zinc-blende ZnS (F-43m), Sn_Zn, charge-state-specific ground-state geometry by HSE06 (remark: not checked against measurements) => charge-state transition level (0/+1) referenced to the VBM 1.80 eV, pressure coefficient of the (+1/0) transition level relative to the valence band maximum 21 meV/GPa, shift per unit pressure of the (+1/0) trap depth measured from the conduction band edge, E_C − E_T 42 meV/GPa
AlH3(N(CH3)3) adsorbed on Al/Ni-terminated NiAl(110) precovered with 2.4 dmap per nm², 1.64 nm² cell, dmap: 1-dimethylamino-2-propoxide by rev-vdW-DF2 (remark: this method missed its lab check on clean surfaces; the layer has a lower arrangement that the search missed) => E_ads (negative if bound) -1.73 eV
alpha-Al2O3, Hg_Al, charge +1, spin 1, about C3 symmetry, nucleus: Hg with 6 O at 2.06 to 2.17 Å, part of the defect and with the most spin by r2SCAN on HSE06 geometries => Voronoi spin population of the atom 0.421 electrons
amorphous In-Ga-Zn oxide (In:Ga:Zn = 5:1:3), O atom (bonded to 2 In and 1 Zn; 3.09 Å from the defect) at an O vacancy holding one H (charge -1; as H on metal; the missing O was bonded to 1 In, 1 Ga and 1 Zn; nearest metals Zn at 1.5 Å, In at 2.1 Å, Ga at 2.5 Å, Zn at 3.3 Å and Zn at 3.4 Å) by LAK on r2SCAN geometries (remark: such values missed their lab check; a learned potential made the glass; it may ionize in a larger cell; metals trap two of the electrons, and in HSE06 such forms are almost never as stable as charge +1) => electric quadrupole coupling constant C_Q of the O-17 nucleus 3.85 MHz
the third transition state in the aqueous cleavage of the Si-Si bond of Si(OH)3-Si(SiH3)2GeH3 (a cluster model of SiGe) by OH⁻, 3 further explicit waters, etchant at 1 mol/L, associative path; at this point: H transfer by ωB97M-V/SMD//B3LYP-D4 => IAO partial charge of the central Si 1.91 e, IAO atomic charge on the departing Si atom -0.30 e
[Co(SO4)2(H2O)4]⁻ in aqueous solution, octahedral, singlet, ligand bound by 2 sulfuryl O; ligand, in any protonation state: sulfate by ωB97M-V/SMD//B3LYP-D4 with no outer waters => Co–ligand sulphuryl O Wiberg bond index 0.39, Co–OH2 Wiberg bond index 0.36
an N vacancy with added Cl near the interface of Al2O3 on Al0.25Ga0.75N(0001), 1.5 Å into the Al0.25Ga0.75N from interface 1, the Ga face, (0001), of Al0.25Ga0.75N against Al2O3 by HISS (remark: one site in one model; the same calculation in HSE06 missed its lab check) => Fermi level position above the Al0.25Ga0.75N VBM where the stable charge state changes between +2 and 0 3.97 eV
2H-MoSe2, Cd_Mo by r2SCAN+rVV10 with HSE06 band edges (remark: a charge may not be stable) => charge-state transition level (0/+1) referenced to the VBM 0.14 eV, donor ionization energy (0/+1) 1.25 eV, acceptor ionization energy (−1/0) 0.30 eV, charge-state transition level (−1/0) under the CBM 1.09 eV
NiSi (Pnma), C-H complex (off-center substitutional C at the Ni site, interstitial H), MnP-type structure, 96-site supercell, separation 1.08 Å, 3 shared host neighbours, C with 3 Si and 1 Ni neighbours, H with 6 Si neighbours by r2SCAN => relaxation volume difference ΔΩ_rel (pair minus sum of isolated defects) 0.3 Å^3, maximum host-atom displacement 0.13 Å, partial charge on carbon from Bader analysis -2.00 e, minimum C-Si distance 1.88 Å, off-center displacement of C 0.97 Å, partial charge on hydrogen from Bader analysis 0.05 e
HCOOH adsorbed on F-terminated Si(100)-(2×1) with one F per dimer atom, coverage 0.85 per nm², reacted: 1 of its O on 1 Si, its C on 1 Si, inserted into a surface bond, and in the surface 1 Si-Si bond opened by rev-vdW-DF2//r2SCAN+rVV10 (remark: not checked against measurements; other products may be lower) => reaction energy for chemisorption from the gas, with reaction at the surface (negative = exothermic) -1.20 eV
initially bare wurtzite ZnO(10-10), then modified (O replaced by 2 Cl: 1.5 per nm²), recoil ejection of ZnCl from the surface, kick along the outward normal to the group ZnCl as a whole with ligands that it shared with its neighbours, which has 2 Zn-O, 1 Zn-Cl and 2 Cl-Zn bonds to the surface and whose Zn lies 2.85 Å below the highest atom, 1.34 nm² cell at 0 K by r2SCAN (remark: not checked against measurements) => energy to remove a neutral ZnCl fragment to infinity without any relaxation 7.08 eV
amorphous In-Ga-Zn-O (In:Ga:Zn = 1:3:2), O atom (bonded to 2 Ga and 1 Zn; 3.46 Å from the defect) at interstitial H (charge +1; as a hydroxyl; nearest metals Zn at 2.5 Å, Zn at 2.5 Å, In at 2.6 Å, In at 2.7 Å and In at 2.8 Å) by HSE06 on r2SCAN geometries (remark: such values missed their lab check; a learned potential made the glass) => electric quadrupole coupling constant C_Q of the O-17 nucleus 6.36 MHz
amorphous In-Ga-Zn-O (In:Ga:Zn = 4:1:1), O atom (bonded to 4 In; 2.82 Å from the defect) at an O vacancy holding one H (charge +1; as H on metal; the missing O was bonded to 2 In and 1 Ga; nearest metals Ga at 1.7 Å, In at 2.4 Å, In at 2.6 Å, In at 3.3 Å and In at 3.6 Å) by r2SCAN (remark: such values missed their lab check; a learned potential made the glass) => electric quadrupole coupling constant C_Q of the O-17 nucleus -2.28 MHz, quadrupolar asymmetry parameter η_Q 0.72
zinc-blende GaAs (F-43m), Si on As's site next to a vacancy of As, charge 0, C1 symmetry, local vibrational mode: the highest of 3 by r2SCAN => wave number within the harmonic approximation 411 cm⁻¹, harmonic mode frequency ω (64-site supercell, Brillouin zone sampled at one point) 411 cm⁻¹, harmonic vibrational frequency with silicon-30 substituted for the defect's silicon-28 atom 400 cm⁻¹
zinc-blende Si0.5Ge0.5, Cr_Si, an ordered alloy, charge 0, spin 1, about Td symmetry, nucleus: Cr with 4 Ge at 2.48 Å, part of the defect and with the most spin by r2SCAN on HSE06 geometries (remark: may be spin-contaminated) => Voronoi spin population of the atom 3.265 electrons
MgAl2O4 in the amorphous state, one He atom, most stable site in a single supercell, center 2.48 Å from the nearest unperturbed host atom, shortest guest–host distance d(He–O) = 2.54 Å, static by r2SCAN+rVV10 (remark: a learned potential made the glass) => maximum guest harmonic frequency in the frozen-host approximation 390 cm⁻¹, 2nd highest harmonic vibrational wavenumber of the guest in the rigid glass 270 cm⁻¹, 3rd highest harmonic vibrational wavenumber of the guest in the rigid glass 150 cm⁻¹
product complex of the gas-phase protolysis Ta(N(CH3)2)5 + HCOOH → Ta(N(CH3)2)4(HCOO) + HN(CH3)2, S = 0 by ωB97X-D3(BJ) => r_Ta–N (bond cleaved in the reaction) 2.44 Å, bond order (Mayer) of the Ta–N bond broken on going from reactants to products 0.34, r_H–O (bond cleaved in the reaction) 1.87 Å, bond order (Mayer) of the H–O bond broken on going from reactants to products 0.11, d(Ta–O) for the bond formed by the reaction 2.10 Å, Mayer bond order of the Ta–O bond formed in the reaction 0.63
vacancy on the Si site with added H near the Si2N2O/Si(001) interface, depth in Si = 3.5 Å, relative to interface 1 by r2SCAN (remark: one site in one model; not checked against measurements) => binding energy of H relative to a free H atom (positive if bound), charge state -2 before and after binding 3.26 eV
amorphous In-Ga oxide (In:Ga = 1:5), O atom (of those within 4 Å) whose 1s level changes most at an O vacancy holding one H (charge -1; with two electrons trapped on metals) by HSE06 ΔSCF on r2SCAN geometries (remark: not checked against measurements; a learned potential made the glass; without the cell's charged background, about 0.2 eV higher per unit of positive charge; some sites may ionize in a larger cell; some sites aren't minima in HSE06; some sites include a lasting rearrangement of the glass; most sites are probably less stable than at charge +1) => average O 1s chemical shift from the mean oxygen binding energy in the defect-free film (29 sites) -0.42 eV, O 1s core-level binding energy shift relative to the O average in the defect-free film (minimum over 29 sites) -1.45 eV, maximum ΔE_B(O 1s) over 29 sites, referenced to the mean for O in the defect-free film 0.99 eV, O 1s XPS binding-energy shift from the element's average in the defect-free film (mean over the 12 sites 3-fold coordinated by Ga) -0.13 eV, mean O 1s binding-energy shift of the 10 sites coordinated by 1 In and 2 Ga, referenced to the mean for O in the defect-free film -0.62 eV
reaction Si2Cl6* → 2 SiCl3* on Si-terminated IrSi(011) (axes b < a < c) precovered with 19.1 Ir per nm², A = 1.57 nm² by RPBE//rev-vdW-DF2 (remark: the surface itself rearranges; DFT didn't follow the whole path; the saddle is mainly another motion than the bond's breaking; the reactant is unbound in this method, so this means little) => forward activation barrier from the adsorbed reactant 0.96 eV
otherwise H-covered Ge(001)-2×1, reaction Cl* + H* → HCl(g) (recombinative desorption) at neighbouring atoms of two dimers in one row (Ge-Cl and Sn-H), 2.56 nm² cell by rev-vdW-DF2//r2SCAN+rVV10 (remark: not checked against measurements) => reaction energy ΔE_r to the isolated products 1.52 eV
monoclinic ZrO2, N_O–Al_Zr, charge-state-specific ground-state geometry by DD-r2SCAN (remark: the supercell may bias an open shell's anisotropy; not checked against measurements) => lowest principal value of the elastic dipole tensor for q = +3, E_F = E_VBM (positive = expansive) -5.4 eV, intermediate principal double-force moment of the defect (elastic dipole, positive = expansive), charge +3, Fermi level at the top of the valence band 4.3 eV, P_max(q = +3, E_F = E_VBM), largest eigenvalue of the elastic dipole tensor (positive = expansion) 6.7 eV
In on Hf's site near the interface of amorphous HfO2 on amorphous In3GaZn2O8, 5.7 Å into the amorphous HfO2 from interface 1, at a site bonded to 6 O, Fermi level at the VBM of amorphous In3GaZn2O8, against tetragonal In and hcp Hf by r2SCAN (remark: one site in one model; not checked against measurements) => defect formation energy E_f for q = -1 7.39 eV
aqueous conversion of [WO2(C3H3O4)2(OH)]⁻ (distorted octahedral, singlet, ligand bound by 3 carboxyl O, protonated at carboxyl O ×2) to [WO(C3H2O4)(C3H3O4)(OH)2]⁻ (octahedral, singlet, ligand bound by 3 carboxyl O, protonated at carboxyl O), balanced by liquid water; ligand, in any protonation state: malonate by ωB97M-V/SMD//B3LYP-D4 with no outer waters (remark: not checked against measurements) => standard ΔG at 25 °C -3.2 kJ mol⁻¹
C on Si's site near the interface of SiO2 on the polar faces of 4H-SiC (model 3), 0.8 Å into the 4H-SiC from interface 1, the Si face, (0001), of 4H-SiC against SiO2, at a site bonded to 3 C + 1 O, Fermi level at the VBM of 4H-SiC, against graphite and Si by r2SCAN (remark: one site in one model; not checked against measurements) => defect formation energy E_f for q = +1 5.66 eV, defect formation energy E_f for q = 0 5.36 eV, defect formation energy E_f for q = -1 7.19 eV, defect formation energy E_f for q = -2 9.84 eV
bixbyite In2O3 (Ia-3), Hg_In, charge 0, spin 1/2, on the In site with 6 O at a mean 2.19 Å, about C2 symmetry, nucleus: O with 3 In at 2.17 to 2.22 Å and 1 Hg at 2.25 Å, 2.81 Å from the atom with the most spin, mean of 2 alike by HSE06 => ¹⁷O isotropic hyperfine coupling constant -32.1 MHz, ¹⁷O dipolar hyperfine coupling T (A∥ = a_iso + 2T) -27.6 MHz, nuclear quadrupole coupling constant of ¹⁷O -2.32 MHz, electric field gradient asymmetry parameter 0.31, Voronoi spin population of the atom 0.165 electrons, atomic s spin population ρ_s (PAW sphere) 0.005 electrons
rhombohedral BaTiO3, Cd_Ba by HSE06 => shortest Cd–O bond length, q = +4 2.28 Å, distance of the Cd atom from the lattice site, charge +4 0.69 Å, shortest Cd–O bond length, q = +2 2.30 Å, distance of the Cd atom from the lattice site, charge +2 0.52 Å, shortest Cd–O bond length, q = 0 2.31 Å, distance of the Cd atom from the lattice site, charge 0 0.57 Å
gaseous H2S2, name: disulfane by binary-encounter-Bethe (BEB) theory on G0W0 levels//ωB97X-D3(BJ) (remark: this method missed its lab check) => σ_max (total electron-impact ionization) 8.52 Å²
reaction PtO(MeCp)* → Pt(MeCp)* + O* on Pt(111) by RPBE//rev-vdW-DF2 (remark: this method puts whole depositions too far uphill; an adsorbate's ring lies on the surface, and has nearly left its metal) => reaction energy at infinite separation of the adsorbed species -1.09 eV
wurtzite GaN (P63mc), Ir_Ga, charge -1, spin 3/2, about C3v symmetry, nucleus: Ir with 4 N at 2.11 to 2.14 Å, part of the defect and with the most spin by HSE06 (remark: transition-metal guests' couplings missed their lab check; much of the isotropic part may be the PAW potential's error; the PAW potential made test molecules' isotropic parts too large; the orbital term is left out, and may be large; the isotropic part lacks core polarization; in a test radical the isotropic part was over 25% off the all-electron value) => A_iso(¹⁹³Ir) -64.4 MHz
monoclinic HfO2 (P21/c), W_Hf–Ba_Hf, charge -1, spin 1/2, about C1 symmetry, nucleus: Hf with 7 O at 2.06 to 2.23 Å, 3.85 Å from the atom with the most spin by DD-PBE0 on HSE06 geometries => Voronoi spin population of the atom 0.008 electrons
bare CoSi2(111), ending in a Si-Co-Si trilayer, ordered monolayer of the amine C4H11N (R-NH2 → RNH2*, R = butyl), coverage 4.1 molecules nm⁻², 2 per surface cell by optB88-vdW on rev-vdW-DF2 geometries (remark: not checked against measurements; noisy by about 0.05 eV) => WF of the uncoated surface 5.32 eV